Calculated properties

ZrPt2In in Pmmm was studied in HISS, where its density of states within about 0.2 eV of the Fermi energy equals 0.377 states/eV per atom and its ⟨vF⟩ equals 5.650 10⁵ m/s.
Within r2SCAN+SOC, Sc3GeTe2 in P-3m1 (on the lattice of Y3GeTe2) is found to have a density of states within about 0.2 eV of the Fermi energy of 0.596 states/eV per atom.
In5Sn in C2 was studied in HSE06, where its density of states within about 0.2 eV of the Fermi energy equals 0.404 states/eV per atom.
HfZrRh6 in P4/mmm was studied in PBEsol, where its density of states within about 0.2 eV of the Fermi energy equals 0.861 states/eV per atom, its arithmetic mean of the Voigt and Reuss shear moduli equals 126.2 GPa, its Hill Young's modulus EH equals 322.6 GPa, its elastic stiffness c11 equals 437.4 GPa, its elastic stiffness c12 equals 105.7 GPa and its elastic stiffness c13 equals 186.8 GPa.
Within rev-vdW-DF2, Ir2ZnGa in P4/mmm is found to have a density of states within about 0.2 eV of the Fermi energy of 0.220 states/eV per atom and a ⟨vF⟩ of 9.853 10⁵ m/s.
Within PBEsol, LaTiNiAs2 in I-4m2 is found to have a density of states within about 0.2 eV of the Fermi energy of 0.957 states/eV per atom, an arithmetic mean of the Voigt and Reuss shear moduli of 40.85 GPa, a Hill Young's modulus EH of 107.8 GPa, an elastic stiffness c11 of 158.9 GPa, an elastic stiffness c12 of 74.98 GPa and an elastic stiffness c13 of 79.19 GPa.
IrNiSi2 in Pmn2_1 was studied in mBEEF, where its density of states within about 0.2 eV of the Fermi energy equals 0.161 states/eV per atom.
argentous fluoride in P6_3/mmc was studied in vdW-DF3-opt1, where its density of states within about 0.2 eV of the Fermi energy equals 0.338 states/eV per atom and its ⟨vF⟩ equals 1.344 10⁵ m/s.
Within PBEsol, Si2GeSn in P3m1 (-3% biaxial strain in the (10-10) plane) is found to have a density of states within about 0.2 eV of the Fermi energy of 0.165 states/eV per atom, a ⟨vF⟩ of 4.516 10⁵ m/s, a direction-averaged Drude plasma frequency of 2.020 eV, a direction-averaged ρλ of 58.43 10⁻¹⁶ Ω m², an elastic strain energy of 19.63 meV atom⁻¹ and an average in-plane stress (σxx + σyy)/2 (tensile > 0) of -4.509 GPa.
TiInSeS in R3m (lattice fixed to that of ZrInSeS) was studied in PBEsol, where its density of states within about 0.2 eV of the Fermi energy equals 0.712 states/eV per atom and its ⟨vF⟩ equals 2.987 10⁵ m/s.
Within PBEsol, TaMoSi2P2 in P4mm is found to have a density of states within about 0.2 eV of the Fermi energy of 0.350 states/eV per atom, an arithmetic mean of the Voigt and Reuss shear moduli of 120.4 GPa, a Hill Young's modulus EH of 299.7 GPa, an elastic stiffness c11 of 311.1 GPa, an elastic stiffness c12 of 131.6 GPa and an elastic stiffness c13 of 117.8 GPa.
Within r2SCAN, hexagonal titanium diboride (ε_biax = +1.2% in the (10-10) plane) is found to have a density of states within about 0.2 eV of the Fermi energy of 0.135 states/eV per atom, an elastic strain energy of 4.875 meV atom⁻¹ and an average in-plane stress (σxx + σyy)/2 (tensile > 0) of 7.457 GPa.
Within OFR2, BaZnSn in C2/m is found to have a density of states within about 0.2 eV of the Fermi energy of 0.150 states/eV per atom.
Within HISS, KSr3Zn2 in P4mm is found to have a density of states within about 0.2 eV of the Fermi energy of 0.835 states/eV per atom.
Ta2CrCu in Fm-3m was studied in HSE06, where its density of states within about 0.2 eV of the Fermi energy equals 0.566 states/eV per atom, its ⟨vF⟩ equals 3.904 10⁵ m/s, its arithmetic mean of the Voigt and Reuss shear moduli equals 56.21 GPa, its Hill Young's modulus EH equals 155.2 GPa, its elastic stiffness c11 equals 289.4 GPa and its elastic stiffness c12 equals 181.1 GPa.
delafossite PtCoO2 (shear strain of +2.25% between the [0001] and [11-20] directions) was studied in HSE06, where its density of states within about 0.2 eV of the Fermi energy equals 0.063 states/eV per atom, its elastic strain energy equals 1.461 meV atom⁻¹ and its shear stress σs equals 2.047 GPa.
Within r2SCAN, Nb4Mo3Pt in Pmmm (+4.5% equibiaxial strain in (001), other strain components zero) is found to have a density of states within about 0.2 eV of the Fermi energy of 0.701 states/eV per atom, an elastic strain energy of 94.38 meV atom⁻¹ and an average in-plane stress (σxx + σyy)/2 (tensile > 0) of 18.08 GPa.
CaAuAs in P-6m2 was studied in r2SCAN+D3(BJ)-ATM+SOC, where its density of states within about 0.2 eV of the Fermi energy equals 0.245 states/eV per atom and its ⟨vF⟩ equals 4.457 10⁵ m/s.
Pb2S3 in R-3m (lattice fixed to that of Sn2S3) was studied in LDA, where its density of states within about 0.2 eV of the Fermi energy equals 0.385 states/eV per atom.
Within r2SCAN+SOC, HfMo2Si2C5 in P3m1 is found to have a density of states within about 0.2 eV of the Fermi energy of 0.348 states/eV per atom.
Within revTPSS, Mo2P3 in P-6m2 (ε_biax = +2.25% in the (0001) plane) is found to have a density of states within about 0.2 eV of the Fermi energy of 0.220 states/eV per atom, an elastic strain energy of 12.22 meV atom⁻¹ and an average in-plane stress (σxx + σyy)/2 (tensile > 0) of 5.534 GPa.
Within HISS, Fe2CoPtNi2 in P4mm (-2.4% biaxial strain in the (110) plane) (remark: doubtful: it relaxed to a cell whose proportions differ from the given one's by over 8%) is found to have a density of states within about 0.2 eV of the Fermi energy of 0.264 states/eV per atom, a near-EF spin polarization of -20.84 %, a maximum site-projected spin moment of 3.422 Bohr magnetons, an elastic strain energy of -33.26 meV atom⁻¹ and an average in-plane stress (σxx + σyy)/2 (tensile > 0) of -4.312 GPa.
Within r2SCAN, TiNbRu2 in Cmcm (remark: doubtful: the average over energy may be far from the value at the Fermi level itself, and can even change the other way) is found to have a density of states within about 0.2 eV of the Fermi energy of 0.997 states/eV per atom.
Ta2GaC MAX phase in P6_3/mmc (uniaxially strained by +2.4% along [1-100]) was studied in LDA, where its density of states within about 0.2 eV of the Fermi energy equals 0.413 states/eV per atom.